First-principles data

compound & symmetry & functional & directionally averaged hole effective mass (harmonic mean) [m_e] \\
\hline
Cs$_{3}$AuI$_{2}$ & I4/mmm, No. 139 & DFT-r2SCAN & 1.387 \\